According to r2SCAN meta-GGA, Sc5AgIn4 (P4/mmm) has a log-log slope of magnetic moment versus volume of 0.23 and a bulk modulus (K) of 73.2 GPa.
According to r2SCAN meta-GGA, gadolinium nitride (GdN) (Fm-3m) has a log-log slope of magnetic moment versus volume of -0.02 and a bulk modulus (K) of 159 GPa.